* BeCu2SnSe3S (P1): DFT (PBEsol) formation energy -0.4 eV per atom
* Cd2HgBe2S5 (R3m): hybrid DFT (HSE06) formation energy -0.7 eV per atom